First-principles data

When an N atom (in C9H24HfN3; bonded to 2 C and Hf; one of 3 alike) of the adsorbed product of the step O-H* + Hf(NEtMe)4 → O-Hf(NEtMe)3* + HNEtMe on (2×1)-reconstructed Ge(100) surface with one Ge–OH and one Ge–H per dimer, all Ge–OH on the same side of the row (areal coverage of 0.78 per square nanometer) is calculated with r²SCAN+rVV10 (remark: the product may have lower forms), the bond length N-C is 1.45 Å, the bond length N-Hf is 2.03 Å and the height above the adsorbate-free surface's top heavy atom is 2.1 Å. We ran transition-state theory on rev-vdW-DF2//r²SCAN+rVV10 on the reaction Ru(tmm)(CO)3 → Ru(tmm)(CO)2* + CO* (Ru(tmm)(CO)3 = tricarbonyl(trimethylenemethane)ruthenium) at a full inhibitor layer of 3-hexyne (bound by hexyne → C6H9* + H*; 2.6 per nm²) on bare TiSi2(001) in the C54 phase (1.57 nm² periodic slab, gas held at 10 Pa) (remark: not checked against measurements; an unconfirmed saddle; the slab has a lower form; with estimated vibrations) and found that its Arrhenius activation energy of the reaction from the adsorbed state (250 °C) is 1.53 eV, its log10 of the rate constant of the reaction from the adsorbed state in s⁻¹ (250 °C) is -3.3, its log10 of the reverse rate constant in s⁻¹ (250 °C) is 4.7 and its log10 of the forward rate per site in s⁻¹, ignoring the reverse reaction (250 °C) is -13.6.